RPBE + transition-state theory with a kT/h prefactor run on O3≡Si• dangling bond near the SiO2/Si0.75Ge0.25(110) interface, with the Si0.75Ge0.25 pseudomorphically strained to Si, 4.3 Å into the amorphous SiO2 from interface 2, total charge 0, reaction: Si• + NH3 → Si-NH2 + H (remark: one path at one site in one model; the bonds that change differ from those named; an end point may not be fully relaxed; the products have a lower arrangement; not checked against measurements) finished: log10 of the backward rate constant in s⁻¹, including ZPE correction, at 125 °C = 10.7, log10 of the backward rate constant in s⁻¹, including ZPE correction, at 400 °C = 11.8
r2SCAN-D4//ωB97X-D3(BJ) run on loss of H⁻ from GeH(NH2)3 on gas-phase electron attachment to leave neutral Ge(NH2)3 (remark: not checked against measurements) finished: thermochemical threshold at 0 K = 2.56 eV
r2SCAN+rVV10 run on hydroxylated wz-ZnO(0001) with a bridging OH density of 5.6 nm⁻², after 5.5 nm⁻² of the OH were replaced by F, in-plane supercell area: 1.08 nm2 (remark: the polar slab has an unscreened field) finished: number of broken back bonds per cell = 0.0
PBE0-D3(BJ)/SMD//B3LYP-D4 with 12 explicit outer waters run on the aqueous equilibrium [Pt(H2O)4]²⁺ + C2O4²⁻ ⇌ [Pt(C2O4)(H2O)2] + 2 H2O, ligand, in any protonation state: oxalate (remark: the same calculation in ωB97M-V/SMD missed its lab check; the method's mean absolute error on like measurements is 2.2 log units) finished: log₁₀ K_bind (25 °C) = 11.2
HSE06 run on H interstitial near the m-HfO2(001)/a-SiO2 interface, in monoclinic-phase HfO2 at 4.7 Å from interface 1, the +1 state bonding to 1 O and the -1 state to 3 Hf (remark: one site in one model) finished: total spin moment in charge state -1 = 0.00 μB, nearest-neighbor distance of the H atom, to Hf, charge state -1 = 2.001 Å, Q(H) from IAO analysis, charge state -1 = -0.24 e
optB88-vdW//rev-vdW-DF2 run on Al(CH3)3 adsorbed on Al/Ni-terminated NiAl(110) precovered with 3.2 CH2CHCH2 per nm², 0.94 nm² cell (remark: the same calculation in rev-vdW-DF2 missed its lab check on clean surfaces; it binds differently on the clean surface) finished: change in adsorption energy relative to the clean surface (positive = weaker binding) = 0.25 eV
harmonic transition-state theory on r2SCAN+rVV10//rev-vdW-DF2 run on the reaction RuCp2* → Ru(Cp)* + (Cp)* on Ru(0001) precovered with 10.1 H per nm², 1.59 nm² cell (remark: the same calculation in rev-vdW-DF2 missed its lab check on clean surfaces' barriers; the search may have missed a lower arrangement of the layer; DFT didn't follow the whole path; may be too fast, as any rise to the separated fragments isn't counted) finished: log10 of the forward rate constant in s⁻¹ at 200 °C = -1.6, log10 of the forward rate constant in s⁻¹ at 300 °C = 0.8, log10 of the forward rate constant in s⁻¹ at 400 °C = 2.5, log₁₀ of the reaction probability per gas-surface collision at 300 °C, without blocking by the layer = -5.1
r2SCAN with half a core hole run on amorphous indium zinc oxide with an atomic In:Zn ratio of 1:1, O atom (neighbours Zn at 1.93 Å (which has 4 O), In at 2.18 Å (5 O), In at 2.21 Å (6 O), In at 2.30 Å (5 O)), defect-free, melt-quenched sample 1, broadened by 1 eV, energy scale aligned to the experimental peak of ZnO (remark: such values missed their lab check; a learned potential made the glass) finished: rising-edge energy at 0.25 Mb in the O K-edge absorption spectrum = 531.63 eV, normalized first moment of the O K-edge XAS spectrum over 528–548 eV = 538.25 eV, O K-edge XANES peak energy (peak 1 of 4) = 533.4 eV, energy position of oxygen K-edge XANES peak 2 of 4 = 535.5 eV, energy of the 3rd of 4 peaks in the O K-edge XAS spectrum = 538.8 eV, O K-edge XAS peak position (4th of 4 peaks) = 541.5 eV
rev-vdW-DF2 run on dissociation of adsorbed N2 into 2 adsorbed N atoms on Ni/Si-terminated NiSi(111) (remark: this method missed its lab check) finished: E_a from the adsorbed reactant = 1.08 eV, E_TS relative to the gas-phase reactant = 0.79 eV
ωB97M-V without VV10//ωB97X-D3(BJ) run on gaseous RuO, name: ruthenium monoxide finished: dipole moment = 4.11 D
rev-vdW-DF2 run on bare α-Al2O3(0001), ordered monolayer of the amine C8H19N (R-NH2 → RNH2*, R = octyl), 5.11 molecules per nm², 1 per cell (remark: this kind of calculation missed its lab check) finished: SAM thickness (uncoated surface's top atom to molecules' top atom, H atoms excluded) = 10.7 Å
r2SCAN+rVV10 run on pristine rutile SnO2(110), etch step CHF3(g) → CF2 (near the surface, with no covalent bond to it) + F (on 1 Sn) + H (on 1 O) (CHF3 breaking its C-F bond), lateral cell size: 1.29 nm² (remark: sensitive to the slab's thickness) finished: scissile F–C bond length in the transition structure = 1.97 Å, TS imaginary frequency (lower bound) = 278 1/cm
r2SCAN on r2SCAN+rVV10 geometries run on clean Si(100)-p(2×2) with buckled dimers, C atom (bonded to 3 H and C; C-C 1.51 Å) of intact adsorbed AlEt3, θ = 0.85 nm⁻² (remark: at best metastable, as a reacted form is lower) finished: initial-state Bader charge of C (no core hole) = 0.02 e, atoms-in-molecules (AIM) charge on C with the core vacancy present and its charge counted = -1.07 e, adsorbate's uptake of Bader electrons in response to core ionisation (overstates the charge transfer) = 0.22
unimolecular rate theory on ωB97M(2)//PBE0-D3(BJ) run on gaseous NbCp(CO)4, 10 Pa in 100 Pa of N2 (remark: the same calculation in ωB97M-V missed its lab check on main-group rates; the fastest channel needs a change of spin, so may be far slower; a ground state's spin is unsure) finished: log10(k_max / s⁻¹) for total one-step unimolecular decomposition at 100 °C, with k_max an upper bound = -6.5, log10(k_max / s⁻¹) for total one-step unimolecular decomposition at 200 °C, with k_max an upper bound = -0.8, log10(k_max / s⁻¹) for total one-step unimolecular decomposition at 300 °C, with k_max an upper bound = 2.9, log10(k_max / s⁻¹) for total one-step unimolecular decomposition at 400 °C, with k_max an upper bound = 5.1, temperature at which the maximum estimate of the total one-step unimolecular dissociation rate reaches 0.01 s⁻¹ = 175 °C
PBE0-D3(BJ) on r2SCAN+rVV10 geometries run on amorphous Si28B6P4O75 (BPSG, 3 B : 2 P : 14 Si), reaction Si-O + NH3 → Si-NH2 + H-O of one molecule with one Si-O bond, for a single site chosen for its low-energy transition state, bond length 1.63 Å, the Si under attack bound to 4 O and the departing O to 1 P and 1 Si at 151° to that bond (remark: the glass is a bond-switching model) finished: computed HOMO–LUMO gap at Γ of the initial molecule-free cell = 7.81 eV, computed Γ–Γ gap of the periodic cell at the reactant-complex geometry = 7.66 eV, computed transition-state band gap at Γ = 6.60 eV, computed cell bandgap at the Γ point after the reaction = 7.43 eV
scalar-relativistic r2SCAN run on single gas-phase pair of neutral Fe and Hg atoms, lowest-lying state found, taken as positive with the positive pole at Hg finished: dipole at 2.4 Å internuclear separation = 0.46 D, dipole at 2.6 Å internuclear separation = 1.10 D
ωB97M-V/C-PCM//B3LYP-D4 with no outer waters and a literature proton hydration energy run on aqueous half-reaction [MoO3Cl]⁻ + H2O + e⁻ ⇌ [MoO2Cl(OH)2]²⁻ (remark: the same calculation in ωB97M-V/SMD missed its lab check) finished: standard electrode potential vs SHE = -0.76 V
LAK on r2SCAN geometries run on InGaZnO4 (amorphous, low density, 4.75 g/cm³), O atom (bonded to 1 In and 2 Ga; 3.42 Å from the defect) at interstitial H (charge +1; as a hydroxyl; nearest metals Ga at 2.5 Å, Ga at 2.7 Å, In at 2.8 Å, Ga at 3.3 Å and Ga at 3.9 Å) (remark: such values missed their lab check; a learned potential made the glass; includes a lasting rearrangement of the glass) finished: C_Q(¹⁷O) = 6.63 MHz
HSE06 ΔSCF on r2SCAN geometries run on amorphous gallium zinc oxide with an atomic Ga:Zn ratio of 1:5, Zn atom (neighbours O at 1.86, 1.91 and 1.91 Å; nearest metal Zn at 2.80 Å; 2.41 Å from the defect) at an O vacancy (charge +2; the missing O was bonded to 4 Zn; nearest metals Zn at 1.9 Å, Zn at 2.4 Å, Zn at 2.7 Å, Zn at 2.8 Å and Ga at 3.1 Å) (remark: not checked against measurements; a learned potential made the glass; includes a lasting rearrangement of the glass; without the cell's charged background, about 0.2 eV higher per unit of positive charge) finished: Zn 2p XPS binding energy shift vs. the mean over Zn atoms in the defect-free film = 0.97 eV
HSE06 (partly with r2SCAN force constants) + T-matrix and Boltzmann transport run on zinc-blende InP [F-43m], Zr on In's site, charge +1, no free-carrier scattering, 1e20 defects/cm³ (remark: the same calculation in r2SCAN missed its lab check on dopants that give free carriers; the defect's scattering is probably a little low) finished: κ_L (300 K, boundary MFP 20 nm) = 4.25 W m⁻¹ K⁻¹, κ_L (300 K, boundary MFP 100 nm) = 9.98 W m⁻¹ K⁻¹, κ_L (300 K, boundary MFP 1000 nm) = 20.5 W m⁻¹ K⁻¹
scalar-relativistic PBE0 run on single gas-phase pair of neutral Se and Pt atoms, most stable electronic state found, E = 0 for the dissociated atoms (remark: not checked against measurements; lacks spin-orbit coupling, which matters here) finished: pair interaction energy at an interatomic distance of 1.8 Å = -0.647 eV, pair interaction energy at an interatomic distance of 2 Å = -3.365 eV
LAK on r2SCAN geometries run on amorphous indium zinc oxide with an atomic In:Zn ratio of 1:5, H atom (neighbours Zn at 1.70 Å (which has 3 O), Zn at 1.98 Å (3 O), In at 2.11 Å (4 O); nearest O at 2.80 and 2.84 Å) at an O vacancy holding two H (charge +2; as one H on metal and a hydroxyl; the missing O was bonded to 1 In and 3 Zn; nearest metals Zn at 1.9 Å, Zn at 2.2 Å, In at 2.3 Å, Zn at 2.8 Å and Zn at 3.1 Å) (remark: such values missed their lab check, which had only other elements; a learned potential made the glass) finished: NQCC C_Q for ²H = 0.046 MHz, asymmetry parameter η of the electric field gradient tensor = 0.55
r²SCAN run on amorphous phase of In-Ga-Zn-O with 1:1:4 cation stoichiometry, O atom (bonded to 1 Ga and 3 Zn; 3.12 Å from the defect) at an O vacancy (charge 0; the missing O was bonded to 4 Zn; nearest metals Zn at 1.7 Å, Zn at 1.8 Å, Zn at 2.0 Å, Zn at 2.1 Å and Zn at 2.8 Å) (remark: such values missed their lab check; a learned potential made the glass) finished: C_Q(¹⁷O) = 2.13 MHz, asymmetry parameter η of the electric field gradient tensor = 0.30
r2SCAN+rVV10 run on polar Pca2₁ Hf0.5Zr0.5O2 containing Al on 6.25% of cation sites together with compensating O-site vacancies on 1.56% of O sites, coherent with the (001) plane of the polar phase at 0% biaxial strain, in its own most stable orientation, one SQS supercell (Hf15Zr15Al2O63) finished: effective coordination of Al atoms = 5.0, mean Al bond length = 1.901 Å, effective coordination of Hf atoms = 6.6, mean Hf bond length = 2.126 Å, effective coordination of Zr atoms = 6.5, mean Zr bond length = 2.135 Å
harmonic transition-state theory on optB88-vdW//rev-vdW-DF2 run on the reaction H2* + Cl* → HCl* + H* on Mo(110) precovered with 8.9 Cl per nm², 1.12 nm² cell (remark: the same calculation in rev-vdW-DF2 missed its lab check on clean surfaces' barriers; the layer rearranges into a higher form than its reference, and a lower one may exist; the barrier may be too high, as the path starts above the reactants' lowest state) finished: base-10 logarithm of the per-site reverse rate constant in s⁻¹ at 300 °C and unit coverages = 5.7
transition-state theory on optB88-vdW//r2SCAN+rVV10 (no better than guessing on published processes) run on amorphous MoO3 with 4.1 OH per nm² (a model of molybdenum's native oxide) versus amorphous SiO2 with 4.1 OH per nm², initial uptake of MoCl5 after the inhibitor 3-hexyne (100 Pa; a layer with a one-molecule gap in each cell wherever it stays), precursor at 10 Pa (remark: r2SCAN+rVV10 missed its lab check on sticking probabilities; first steps on ideal surfaces, not a film's selectivity; one patch of a glass that a learned potential made; the limits are for a further step that takes 1 s or no time; the slab has a lower form; this approach missed its lab check on selectivity; uptake on SiO2 may be too low; uptake on oxidised Mo is rough) finished: lower end of the estimated range of log10 of the oxidised Mo versus SiO2 uptake-rate ratio at 400 °C = -1.6, lower end of the estimated range of log10 of the oxidised Mo versus SiO2 uptake-rate ratio at 550 °C = -1.4, upper bound of the log10 uptake-rate ratio of oxidised Mo to SiO2 at 400 °C = 0.4, upper bound of the log10 uptake-rate ratio of oxidised Mo to SiO2 at 550 °C = 0.7
RPBE run on Ni2Si [No. 62] (remark: not checked against measurements) finished: A_FS (sum of spin-up and spin-down) = 25.4 Å⁻², ⟨v_F⟩ = 4.24 ×10⁵ m/s, g(E_F), electronic density of states per atom at the Fermi level = 0.559 states/(eV atom)
DD-PBE0 run on F_O in amorphous In-Ga-Zn-O (In:Ga:Zn = 1:3:6), on O site, pre-defect bond distances to Ga/Zn/Zn = 1.79/1.90/2.00 Å (remark: a learned potential made the glass; not checked against measurements; one site in one model; a lower form of another sort isn't counted) finished: reaction energy for filling the oxygen vacancy with ½F2 (charge state 0 → +1, Fermi level at the CBM, negative if favorable) = -3.24 eV, reaction energy for filling the oxygen vacancy with ½F2 (charge state +2 → +1, Fermi level at the CBM, negative if favorable) = -3.96 eV
HSE06 on r2SCAN geometries run on amorphous phase of In-Ga-Zn-O with 1:2:1 cation stoichiometry, Ga atom (neighbours O at 1.85, 1.85 and 1.86 Å; nearest metal Zn at 3.05 Å; 1.82 Å from the defect) with the most spin in its sphere at an O vacancy (charge +1; the missing O was bonded to 1 In, 2 Ga and 1 Zn; nearest metals Ga at 1.8 Å, Zn at 2.3 Å, Ga at 2.4 Å, In at 2.5 Å and Ga at 3.6 Å) (remark: not checked against measurements; a learned potential made the glass; this method's Ga and In couplings were 30 to 70% too small in two measured radicals; the isotropic part lacks core polarization; this form is never the stable one in HSE06) finished: isotropic hyperfine coupling a_iso of gallium-69 = 2071 MHz, principal hyperfine parameter A_ii(⁶⁹Ga), smallest by absolute value = 1998 MHz, ⁶⁹Ga hyperfine coupling A_yy (intermediate-magnitude principal value) = 1999 MHz, principal ⁶⁹Ga hyperfine coupling constant of largest magnitude = 2216 MHz
HSE06 run on wurtzite ZnS doped with 8.33% Mg on the cation sites, stress-free, Zn44Mg4S48 SQS supercell, one configuration (remark: not checked against measurements) finished: open-circuit LA velocity along c, v_L^D = 5.96 km/s
ωB97X-D3(BJ) run on gaseous Co(tBu-dad)⁺, triplet, cation of: (1,4-di-tert-butyl-1,4-diazabutadiene)cobalt finished: zero-point vibrational energy = 7.932 eV
LC-ωPBE-D3(BJ)/SMD//B3LYP-D4 with no outer waters run on aqueous conversion of [VOF2(H2O)3] (distorted octahedral, doublet) to [VOF2(H2O)2] (trigonal bipyramidal, doublet), balancing H2O in the liquid state (remark: not checked against measurements) finished: Gibbs energy change under standard-state conditions at 25 °C = -12.7 kJ mol⁻¹